DFT results

PBEsol+D3 gives the neutral v_Ga defect in Ga2AlP3 (Cm) (30-atom simulation cell) (remark: doubtful: the moment doesn't fit the electron count, so bands are partly filled on this k-mesh) a net magnetic moment of the simulation cell (spin only) of 1.416 Bohr magnetons and a largest local spin magnetic moment μ_spin of 0.166 Bohr magnetons.
PBE predicts that the neutral Ti_Sr defect in cubic perovskite SrTiO3 (40-atom simulation cell) has a net magnetic moment of the simulation cell (spin only) of 1.998 Bohr magnetons and a largest local spin magnetic moment μ_spin of 1.511 Bohr magnetons.
r2SCAN+rVV10 gives the neutral v_Mo defect in 2H-MoS2 (P6_3/mmc) (24-atom simulation cell) (remark: doubtful: the moment doesn't fit the electron count, so bands are partly filled on this k-mesh) a net magnetic moment of the simulation cell (spin only) of 1.896 Bohr magnetons and a largest local spin magnetic moment μ_spin of 0.221 Bohr magnetons.
BLYP predicts that the F_O defect (site 5 of 5) in Al2GeSiO7 (Cm) (14.3% F-doped) has a net magnetic moment of the simulation cell (spin only) of 1 Bohr magnetons.
revPBE gives the Bi_Zr defect in HfZrO4 (P-4m2) (sublattice concentration 1/4) a net magnetic moment of the simulation cell (spin only) of 1 Bohr magnetons and a largest local spin magnetic moment μ_spin of 0.167 Bohr magnetons.
LDA predicts that a neutral N vacancy (next to 1 Ge and 2 Si) in GeSi5N8 (I-4) (28-atom cell) has a net magnetic moment of the simulation cell (spin only) of 0.997 Bohr magnetons and a largest local spin magnetic moment μ_spin of 0.155 Bohr magnetons.
HSE06 gives the Bi_Te defect (next to 1 Cd and 3 Hg) in Cd2HgSTe2 (P3m1) (sublattice concentration 1/8) (remark: doubtful) a net magnetic moment of the simulation cell (spin only) of 0.018 Bohr magnetons and a largest local spin magnetic moment μ_spin of 0.003 Bohr magnetons.
r2SCAN+rVV10 predicts that the neutral Mg_Ge defect in Mg2GeSiO6 (R3) (40-atom simulation cell) has a net magnetic moment of the simulation cell (spin only) of 2 Bohr magnetons and a largest local spin magnetic moment μ_spin of 0.167 Bohr magnetons.
PBE gives Mn substituting for Cd in NaCdO2 (R-3m) (25% Mn) a net magnetic moment of the simulation cell (spin only) of 1.297 Bohr magnetons and a largest local spin magnetic moment μ_spin of 2.292 Bohr magnetons.
r²SCAN predicts that Cu substituting for Zn in ZnN2H4Se (P21) (1 in 4) (remark: doubtful: the cell isn't fully relaxed) has a net magnetic moment of the simulation cell (spin only) of 0.333 Bohr magnetons and a largest local spin magnetic moment μ_spin of 0.181 Bohr magnetons.
PBE gives the Mn_Cd defect in cinnabar CdTe (P3_121) (16.7% Mn-doped) a net magnetic moment of the simulation cell (spin only) of 5 Bohr magnetons and a largest local spin magnetic moment μ_spin of 4.227 Bohr magnetons.
revTPSS predicts that the neutral v_Al defect (site 2 of 2) in InAlN2 (P3m1) (32-atom simulation cell) (remark: doubtful: the moment doesn't fit the electron count, so bands are partly filled on this k-mesh) has a net magnetic moment of the simulation cell (spin only) of 2.438 Bohr magnetons and a largest local spin magnetic moment μ_spin of 0.433 Bohr magnetons.